vacancy on the Si site near the interface of SiO$_{2}$ on the polar faces of 4H-polytype SiC, model 3, 0.6 Å into the 4H-SiC from interface 1, the Si face, (0001), of 4H-SiC against SiO2, at a site bonded to 3 C + 1 O | HISS (remark: one site in one model; includes a wider rearrangement of the stack; the same calculation in HSE06 missed its lab check) | position of the -2/-3 charge transition level relative to the valence-band maximum of 4H-SiC 3.42 eV